DFT results

[r2SCAN+rVV10 shifted to the HSE06 gap] monoclinic C₃H₆BiI₂NS₂ (C2/c, monoclinic): refractive index in the long-wavelength limit = 2.22, ε_∞ = 4.94, refractive index at 589 nm = 2.38, birefringence in the long-wavelength limit = 0.025, double refraction for 589 nm light = 0.080, Abbe number = 9.5
[r2SCAN+rVV10 shifted to the HSE06 gap] ZrSeSI2 (P-1): refractive index in the long-wavelength limit = 2.49, ε_∞ = 6.22, refractive index at 589 nm = 2.88, birefringence in the long-wavelength limit = 0.096, double refraction for 589 nm light = 0.193, threshold energy for direct absorption of 1 per micrometer = 2.09 eV
[r2SCAN+rVV10 shifted to the HSE06 gap] orthorhombic Cu₃P₄S₃I₃ (Pnma, orthorhombic): refractive index in the long-wavelength limit = 2.44, ε_∞ = 5.94, refractive index at 589 nm = 2.61, birefringence in the long-wavelength limit = 0.131, double refraction for 589 nm light = 0.183, threshold energy for direct absorption of 1 per micrometer = 2.84 eV
[r2SCAN+rVV10 shifted to the HSE06 gap] trigonal ordered MoTe₁.₅Se₀.₅ (P3m1, trigonal): refractive index in the long-wavelength limit = 3.86, ε_∞ = 14.9, refractive index at 589 nm = 5.11, birefringence in the long-wavelength limit = 0.804, double refraction for 589 nm light = 1.461, threshold energy for direct absorption of 1 per micrometer = 1.51 eV
[r2SCAN+U shifted to the HSE06 gap] tetragonal Cr₂CuBiO₈ (I-4m2, tetragonal): refractive index in the long-wavelength limit = 2.71, ε_∞ = 7.33, refractive index at 589 nm = 2.66, birefringence in the long-wavelength limit = 0.343, double refraction for 589 nm light = 0.054, threshold energy for direct absorption of 1 per micrometer = 1.40 eV
[r2SCAN shifted to the HSE06 gap with spin–orbit coupling] monoclinic NpPbLiO₅ (C2/c, monoclinic): refractive index in the long-wavelength limit = 2.15, ε_∞ = 4.62, refractive index at 589 nm = 2.25, birefringence in the long-wavelength limit = 0.184, double refraction for 589 nm light = 0.193, threshold energy for direct absorption of 1 per micrometer = 2.70 eV
[r2SCAN shifted to the HSE06 gap] α-BiSeO₃Cl: refractive index in the long-wavelength limit = 2.03, ε_∞ = 4.13, refractive index at 589 nm = 2.09, birefringence in the long-wavelength limit = 0.098, double refraction for 589 nm light = 0.108, Abbe number = 25
[r2SCAN+rVV10 shifted to the HSE06 gap] monoclinic Pb₂KSbCl₈ (P2/m, monoclinic): refractive index in the long-wavelength limit = 2.02, ε_∞ = 4.06, refractive index at 589 nm = 2.12, birefringence in the long-wavelength limit = 0.049, double refraction for 589 nm light = 0.057, Abbe number = 13
[r2SCAN+rVV10 shifted to the HSE06 gap] triclinic C₁₄H₂₁NO₂S (P1, triclinic): refractive index in the long-wavelength limit = 1.66, ε_∞ = 2.77, refractive index at 589 nm = 1.69, birefringence in the long-wavelength limit = 0.157, double refraction for 589 nm light = 0.180, Abbe number = 35
[r2SCAN+rVV10 shifted to the HSE06 gap] trigonal Bi₄GeTe₇ (P-3m1, trigonal): refractive index in the long-wavelength limit = 5.26, ε_∞ = 27.7, refractive index at 589 nm = 7.32, birefringence in the long-wavelength limit = 0.240, double refraction for 589 nm light = 0.835, threshold energy for direct absorption of 1 per micrometer = 1.08 eV
[r2SCAN shifted to the HSE06 gap] Sr2(Se2O5)(SeO3) (P-1): refractive index in the long-wavelength limit = 1.77, ε_∞ = 3.15, refractive index at 589 nm = 1.80, birefringence in the long-wavelength limit = 0.120, double refraction for 589 nm light = 0.135, Abbe number = 36
[r2SCAN shifted to the HSE06 gap] tetragonal CuNa₅O₄ (P4/nmm, tetragonal): refractive index in the long-wavelength limit = 1.87, ε_∞ = 3.49, refractive index at 589 nm = 1.98, birefringence in the long-wavelength limit = 0.326, double refraction for 589 nm light = 0.432, threshold energy for direct absorption of 1 per micrometer = 2.77 eV
[r2SCAN+rVV10 shifted to the HSE06 gap] CsPaOSe2 (P21/m): refractive index in the long-wavelength limit = 2.17, ε_∞ = 4.70, refractive index at 589 nm = 2.31, birefringence in the long-wavelength limit = 0.286, double refraction for 589 nm light = 0.393, Abbe number = 10
[r2SCAN+rVV10 shifted to the HSE06 gap] orthorhombic UBa₂LiTe₅ (Cmc2₁, orthorhombic): refractive index in the long-wavelength limit = 3.27, ε_∞ = 10.7, refractive index at 589 nm = 2.70, birefringence in the long-wavelength limit = 0.388, double refraction for 589 nm light = 0.392, threshold energy for direct absorption of 1 per micrometer = 0.62 eV
[r2SCAN+rVV10 shifted to the HSE06 gap] Tl2NdSmSe4 (P2/m): refractive index in the long-wavelength limit = 2.73, ε_∞ = 7.48, refractive index at 589 nm = 3.00, birefringence in the long-wavelength limit = 0.048, double refraction for 589 nm light = 0.062, threshold energy for direct absorption of 1 per micrometer = 2.66 eV
[r2SCAN shifted to the HSE06 gap] Gd2O2(CN2) (P-3m1): refractive index in the long-wavelength limit = 1.99, ε_∞ = 3.98, refractive index at 589 nm = 2.04, birefringence in the long-wavelength limit = 0.309, double refraction for 589 nm light = 0.339, Abbe number = 35
[r2SCAN+U shifted to the HSE06 gap] Li2VO(P2O7) (P21/c): refractive index in the long-wavelength limit = 1.70, ε_∞ = 2.88, refractive index at 589 nm = 1.72, birefringence in the long-wavelength limit = 0.068, double refraction for 589 nm light = 0.075, Abbe number = 49
[r2SCAN+rVV10 shifted to the HSE06 gap] Cs2LiBiBr6 (Fm-3m): refractive index in the long-wavelength limit = 1.99, ε_∞ = 3.96, refractive index at 589 nm = 2.08, Abbe number = 16, threshold energy for direct absorption of 1 per micrometer = 4.12 eV, computed absorption edge offset above E_g = 0.43 eV
[r2SCAN+U shifted to the HSE06 gap] monoclinic CoAg₂CaF₆ (P2₁/c, monoclinic): refractive index in the long-wavelength limit = 1.62, ε_∞ = 2.62, refractive index at 589 nm = 1.64, birefringence in the long-wavelength limit = 0.004, double refraction for 589 nm light = 0.005, Abbe number = 48
[r2SCAN+rVV10 shifted to the HSE06 gap] trigonal TcAgTlBr₆ (P312, trigonal): refractive index in the long-wavelength limit = 2.29, ε_∞ = 5.26, refractive index at 589 nm = 2.65, birefringence in the long-wavelength limit = 0.035, double refraction for 589 nm light = 0.148, threshold energy for direct absorption of 1 per micrometer = 1.87 eV
[r2SCAN+rVV10 shifted to the HSE06 gap] triclinic C₁₈H₁₂N₄ (P-1, triclinic): refractive index in the long-wavelength limit = 2.10, ε_∞ = 4.43, refractive index at 589 nm = 2.99, birefringence in the long-wavelength limit = 1.165, double refraction for 589 nm light = 2.929, threshold energy for direct absorption of 1 per micrometer = 2.16 eV
[r2SCAN shifted to the HSE06 gap] arsenopyrite FeAsS: refractive index in the long-wavelength limit = 4.16, ε_∞ = 17.3, refractive index at 589 nm = 5.12, birefringence in the long-wavelength limit = 0.079, double refraction for 589 nm light = 0.710, threshold energy for direct absorption of 1 per micrometer = 1.65 eV
[r2SCAN shifted to the HSE06 gap] monoclinic BaSnO₆H₆ (P2₁/c, monoclinic): refractive index in the long-wavelength limit = 1.65, ε_∞ = 2.71, refractive index at 589 nm = 1.66, birefringence in the long-wavelength limit = 0.014, double refraction for 589 nm light = 0.014, Abbe number = 59
[r2SCAN+U shifted to the HSE06 gap] FeIn2O4 (I41/amd): refractive index in the long-wavelength limit = 2.00, ε_∞ = 3.98, refractive index at 589 nm = 2.07, birefringence in the long-wavelength limit = 0.011, double refraction for 589 nm light = 0.014, threshold energy for direct absorption of 1 per micrometer = 2.63 eV